Computed values

formula  case  functional  remark  result
a-Al2O3 (7.2 OH/nm²)  reaction O-[C4H12NSi]* + HfCl4 → O-HfCl3* + [C4H12NSi]Cl at a full inhibitor layer of bis(dimethylamino)dimethylsilane (bound by SiMe2(NMe2)2 + H* → SiC4H12N* + C2H7N; 1.8 per nm²), less one molecule per cell,, 1.11 nm² cell, gas at 10 Pa  transition-state theory on r2SCAN+rVV10  not checked against measurements; an unconfirmed saddle; one patch of a glass that a learned potential made; the slab has a lower form; with estimated vibrations  log10 of net reaction events per site per second at 150 °C, disregarding competing reactions -19.2; log10 of net reaction events per site per second at 250 °C, disregarding competing reactions -13.1; log10 of net reaction events per site per second at 350 °C, disregarding competing reactions -8.8
amorphous SiO2 with 4.1 OH per nm²  reaction O-H* + benzaldehyde → O-(benzaldehyde·H)*, 1.45 nm² cell, gas at 10 Pa  transition-state theory on ωB97M-V//r2SCAN+rVV10  r2SCAN+rVV10 missed its lab check on sticking probabilities; one patch of a glass that a learned potential made; the product can fall back, so it assumes a further step that takes 1 s; the slab has a lower form  log10 of net reaction events per site per second at 150 °C, disregarding competing reactions -6.1; log10 of net reaction events per site per second at 250 °C, disregarding competing reactions -6.8; log10 of net reaction events per site per second at 350 °C, disregarding competing reactions -8.1; log10 of net reaction events per site per second at 450 °C, disregarding competing reactions -9.1
dimerized Si(100)-(2×1) surface saturated with one H atom per dimer atom  reaction SiMe3(NMe2) → SiMe3* + NMe2* (opening one of the surface's Si-Si bonds; SiMe3(NMe2) = (dimethylamino)trimethylsilane), 1.18 nm² cell, gas at 10 Pa  transition-state theory on HSE06-D3(BJ)//r2SCAN+rVV10  r2SCAN+rVV10 missed its lab check on sticking probabilities; the product can fall back, so it assumes a further step that takes 1 s; with estimated vibrations  log10 of net reaction events per site per second at 150 °C, disregarding competing reactions -22.0; log10 of net reaction events per site per second at 250 °C, disregarding competing reactions -18.2; log10 of net reaction events per site per second at 350 °C, disregarding competing reactions -15.6; log10 of net reaction events per site per second at 450 °C, disregarding competing reactions -14.7
(0001) surface of β-Si3N4 bearing 6.0 Si-H bonds and 6.0 NH groups per square nanometer  reaction N-H* + SiMe3(NMe2) → N-SiMe3* + HNMe2 (SiMe3(NMe2) = (dimethylamino)trimethylsilane), 1.50 nm² cell, gas at 10 Pa  transition-state theory on HSE06-D3(BJ)//r2SCAN+rVV10  r2SCAN+rVV10 missed its lab check on sticking probabilities  log10 of net reaction events per site per second at 150 °C, disregarding competing reactions -23.4; log10 of net reaction events per site per second at 250 °C, disregarding competing reactions -19.9; log10 of net reaction events per site per second at 350 °C, disregarding competing reactions -17.5; log10 of net reaction events per site per second at 450 °C, disregarding competing reactions -15.7
clean W(110)  reaction Hthd → thd* + H* (by O-H scission; Hthd = 2,2,6,6-tetramethyl-3,5-heptanedione (enol)), 1.48 nm² cell, gas at 10 Pa  transition-state theory on r2SCAN+rVV10  this method missed its lab check on sticking probabilities; with estimated vibrations  log10 of net reaction events per site per second at 150 °C, disregarding competing reactions 3.0; log10 of net reaction events per site per second at 250 °C, disregarding competing reactions 4.1; log10 of net reaction events per site per second at 350 °C, disregarding competing reactions 4.2; log10 of net reaction events per site per second at 450 °C, disregarding competing reactions 4.2
a-HfO2 (6.7 OH/nm²)  reaction O-H* + MoO2Cl2 → O-MoO2Cl* + HCl at a full inhibitor layer of 3-hexyne (bound by hexyne + H* → C6H11*; 2.5 per nm²), 1.19 nm² cell, gas at 10 Pa  transition-state theory on r2SCAN+rVV10  not checked against measurements; an unconfirmed saddle; one patch of a glass that a learned potential made; with estimated vibrations  log10 of net reaction events per site per second at 250 °C, disregarding competing reactions -2.9; log10 of net reaction events per site per second at 400 °C, disregarding competing reactions -2.5; log10 of net reaction events per site per second at 550 °C, disregarding competing reactions -2.1
clean Ru(0001)  reaction Hf(NMe2)4 → Hf(NMe2)3* + NMe2* (Hf(NMe2)4 = tetrakis(dimethylamido)hafnium) at a full inhibitor layer of benzotriazole (bound by benzotriazole → C6H5N3*; 1.9 per nm²), 1.57 nm² cell, gas at 10 Pa  transition-state theory on r2SCAN+rVV10  not checked against measurements; an unconfirmed saddle; the product can fall back, so it assumes a further step that takes 1 s; with estimated vibrations  log10 of net reaction events per site per second at 150 °C, disregarding competing reactions 0.0; log10 of net reaction events per site per second at 250 °C, disregarding competing reactions -3.8; log10 of net reaction events per site per second at 350 °C, disregarding competing reactions -6.4
hydroxylated monoclinic ZrO2 (-111) surface with a bridging OH density of 4.5 nm⁻²  reaction O-H* + MoCl5 → O-MoCl4* + HCl at a full inhibitor layer of butanethiol (bound by BuSH + OH* → C4H9S* + H2O; 3.0 per nm²), less one molecule per cell,, 1.33 nm² cell, gas at 10 Pa  transition-state theory on r2SCAN+rVV10  not checked against measurements; from a constrained structure, not a true saddle; the true top may be higher; with estimated vibrations  log10 of net reaction events per site per second at 250 °C, disregarding competing reactions -2.0; log10 of net reaction events per site per second at 400 °C, disregarding competing reactions 1.5; log10 of net reaction events per site per second at 550 °C, disregarding competing reactions 3.1
clean Cu(100)  reaction H2 → H* + H*, 1.01 nm² cell, gas at 10 Pa  transition-state theory on r2SCAN+rVV10  this method missed its lab check on barriers; assumes that the H is carried off  log10 of net reaction events per site per second at 150 °C, disregarding competing reactions 0.9; log10 of net reaction events per site per second at 250 °C, disregarding competing reactions 1.3; log10 of net reaction events per site per second at 350 °C, disregarding competing reactions 1.5; log10 of net reaction events per site per second at 450 °C, disregarding competing reactions 1.8
a-Ta2O5 (4.7 OH/nm²)  reaction O-H* + HfCl4 → O-HfCl3* + HCl at a full inhibitor layer of bis(dimethylamino)dimethylsilane (bound by SiMe2(NMe2)2 + H* → SiC4H12N* + C2H7N; 3.1 per nm²), 1.27 nm² cell, gas at 10 Pa  transition-state theory on HSE06-D3(BJ)//r2SCAN+rVV10  not checked against measurements; an unconfirmed saddle; one patch of a glass that a learned potential made; the separated products may be too high; the slab has a lower form; with estimated vibrations  log10 of net reaction events per site per second at 150 °C, disregarding competing reactions -10.7; log10 of net reaction events per site per second at 250 °C, disregarding competing reactions -9.0; log10 of net reaction events per site per second at 350 °C, disregarding competing reactions -7.9
wurtzite CoO(0001) with 5.7 bridging OH per nm² (a model of native cobalt oxide)  reaction Ru(EtCp)2 → Ru(EtCp)* + EtCp* (Ru(EtCp)2 = bis(ethylcyclopentadienyl)ruthenium), 1.40 nm² cell, gas at 10 Pa  transition-state theory on optB88-vdW//r2SCAN+rVV10  r2SCAN+rVV10 missed its lab check on sticking probabilities; a lower path may exist; the product can fall back, so it assumes a further step that takes 1 s; the saddle covers only part of the step; this method nearly closes the oxide's gap; with estimated vibrations  log10 of net reaction events per site per second at 150 °C, disregarding competing reactions -19.9; log10 of net reaction events per site per second at 250 °C, disregarding competing reactions -18.8; log10 of net reaction events per site per second at 350 °C, disregarding competing reactions -18.0; log10 of net reaction events per site per second at 450 °C, disregarding competing reactions -17.5
bare TiN(100) surface  reaction [C5H9O2]* + Ru(tmm)(CO)3 → [C5H9O2]Ru(tmm)(CO)2* + CO (Ru(tmm)(CO)3 = tricarbonyl(trimethylenemethane)ruthenium) at a full inhibitor layer of pivalic acid (bound by tBuCOOH → C5H9O2* + ½ H2; 3.9 per nm²), 1.78 nm² cell, gas at 10 Pa  transition-state theory on r2SCAN+rVV10  not checked against measurements; from a constrained structure, not a true saddle; its electronic state is in doubt; the final products' energy is unknown; the reference layer relaxed to a lower form; with estimated vibrations  log10 of net reaction events per site per second at 150 °C, disregarding competing reactions -106.7; log10 of net reaction events per site per second at 250 °C, disregarding competing reactions -86.8; log10 of net reaction events per site per second at 350 °C, disregarding competing reactions -73.2
bare C54-TiSi2(001) slab  reaction Si(nPr)(OMe)3 → Si(nPr)(OMe)2* + OMe* (Si(nPr)(OMe)3 = trimethoxy(propyl)silane), 1.57 nm² cell, gas at 10 Pa  transition-state theory on rev-vdW-DF2//r2SCAN+rVV10  this method missed its lab check on sticking probabilities; a lower, reacted state exists; includes a rearrangement of the surface; other bonds change too; the product can fall back, so it assumes a further step that takes 1 s; the slab has a lower form  log10 of net reaction events per site per second at 150 °C, disregarding competing reactions 2.9; log10 of net reaction events per site per second at 250 °C, disregarding competing reactions 2.5; log10 of net reaction events per site per second at 350 °C, disregarding competing reactions 0.9; log10 of net reaction events per site per second at 450 °C, disregarding competing reactions -1.4
a-InGaZnO4 (6.9 OH/nm²)  reaction [C4H9S]* + Ru(EtCp)2 → EtCp* + [C4H9S]Ru(EtCp) (Ru(EtCp)2 = bis(ethylcyclopentadienyl)ruthenium) at a full inhibitor layer of butanethiol (bound by BuSH + OH* → C4H9S* + H2O; 5.2 per nm²), less one molecule per cell,, 1.16 nm² cell, gas at 10 Pa  transition-state theory on optB88-vdW//r2SCAN+rVV10  not checked against measurements; a lower path may exist; from a constrained structure, not a true saddle; one patch of a glass that a learned potential made; the final products' energy is unknown; the slab has a lower form; with estimated vibrations  log10 of net reaction events per site per second at 150 °C, disregarding competing reactions -43.0; log10 of net reaction events per site per second at 250 °C, disregarding competing reactions -35.1; log10 of net reaction events per site per second at 350 °C, disregarding competing reactions -29.7
Ru(0001) surface covered by disordered RuO2 with 3.8 OH/nm² (Ru native-oxide model)  reaction O-H* + Ru(tmm)(CO)3 → O-Ru(CO)3(tmm·H)* (Ru(tmm)(CO)3 = tricarbonyl(trimethylenemethane)ruthenium) at a full inhibitor layer of acetic acid (bound by AcOH + OH* → C2H3O2* + H2O; 3.8 per nm²), less one molecule per cell,, 1.57 nm² cell, gas at 10 Pa  transition-state theory on rev-vdW-DF2//r2SCAN+rVV10  not checked against measurements; its electronic state is in doubt; one patch of a glass that a learned potential made; other bonds change too; the product can fall back, so it assumes a further step that takes 1 s; the reference layer relaxed to a lower form; with estimated vibrations  log10 of net reaction events per site per second at 150 °C, disregarding competing reactions -15.7; log10 of net reaction events per site per second at 250 °C, disregarding competing reactions -15.4; log10 of net reaction events per site per second at 350 °C, disregarding competing reactions -15.2
clean Mo(110)  reaction ZnEt2 → C4H9Zn* + H* (by C-H scission; ZnEt2 = diethylzinc) at a full inhibitor layer of (dimethylamino)trimethylsilane (bound by SiMe3(NMe2) → SiC5H14N* + ½ H2; 2.0 per nm²), 1.54 nm² cell, gas at 10 Pa  transition-state theory on optB88-vdW//r2SCAN+rVV10  not checked against measurements; an unconfirmed saddle; other bonds change too; the inhibitors move aside, over an unknown barrier; with estimated vibrations  log10 of net reaction events per site per second at 150 °C, disregarding competing reactions 4.3; log10 of net reaction events per site per second at 250 °C, disregarding competing reactions 4.1; log10 of net reaction events per site per second at 350 °C, disregarding competing reactions 3.8
NH2/NH3-terminated AlN(0001), with NH2 on 3/4 and NH3 on 1/4 of the topmost Al atoms  reaction N-H* + MoO2Cl2 → N-MoO2Cl* + HCl, 1.00 nm² cell, gas at 10 Pa  transition-state theory on optB88-vdW//r2SCAN+rVV10  r2SCAN+rVV10 missed its lab check on sticking probabilities; a higher saddle may lie on the way; a lower path may exist; includes a surface proton's move; other bonds change too; the adsorbed by-product has given its proton to another atom; the polar slab has an unscreened field; the saddle may be that of another motion  log10 of net reaction events per site per second at 150 °C, disregarding competing reactions -1.7; log10 of net reaction events per site per second at 250 °C, disregarding competing reactions -1.7; log10 of net reaction events per site per second at 350 °C, disregarding competing reactions -1.8; log10 of net reaction events per site per second at 450 °C, disregarding competing reactions -1.8